Calculated properties

When a fluorine-on-nitrogen substitution paired with a manganese-on-gallium substitution in wurtzite gallium mononitride (charge -1, spin 5/2, about C1 symmetry, nucleus: Mn with 3 N at 2.04 to 2.09 Å and 1 F at 2.09 Å, part of the defect and with the most spin) is calculated with HSE06 (remark: transition-metal guests' couplings missed their lab check; the orbital term is left out, and may be large), the ⁵⁵Mn isotropic hyperfine coupling constant is -92.8 MHz and the dipolar part T of the ⁵⁵Mn hyperfine interaction (A∥ = a_iso + 2T) is -3.07 MHz.